{"formula": "NiSi2 (nickel disilicide)", "sg": "Fm-3m", "case": "fluorite-type structure, in tension along [111], other stresses relaxed", "xc": "r2SCAN", "remark": "past the first instability in r2SCAN", "lowest phonon frequency (over a small supercell's wavevectors without the translations, negative if imaginary, at 27.5% tensile strain) [THz]": -0.64}
{"formula": "bare C54-TiSi2(001)", "case": "C atom (bonded to 3 H and C; 2.7 Å above the adsorbate-free surface's top heavy atom) of intact adsorbed W(NtBu)2(NMe2)2, coverage 0.64 per nm²", "xc": "r2SCAN ΔSCF on r2SCAN+rVV10 geometries", "remark": "its lab check passed, but had no case like this; the thin slab distorts; the surface is metastable, as it has a lower form; partly dissociated, with a bond stretched by over 18%; a bond of the surface opens", "core-level C 1s binding energy (from the Fermi level, calibrated to one measured line) [eV]": 284.92}
{"formula": "V_O–H pair near the monoclinic HfO2(001)/amorphous SiO2 heterointerface", "case": "5.9 Å into the monoclinic HfO2 from interface 1", "xc": "r2SCAN", "remark": "one site in one model; a metastable level in HSE06; the passivant doesn't stay bonded at the defect; its depth differs with its charge; the same calculation in HSE06 missed its lab check", "transition level above valence band of monoclinic HfO2 (+3/+2) [eV]": 2.72, "transition level above valence band of monoclinic HfO2 (+2/+1) [eV]": 0.24}
{"formula": "polar Pca2₁ phase of Hf0.5Zr0.5O2 with 12.5 cat.% Tm and compensating vacancies on 3.12% of O sites", "case": "stress-free, one quasi-random Hf14Zr14Tm4O62 cell, single domain, axis 1 the long one and 3 along the polarization as counted from fluorite", "xc": "LDA", "remark": "not checked against measurements", "elastic constant C44 [GPa]": 68, "elastic constant C55 [GPa]": 68, "elastic constant C66 [GPa]": 97}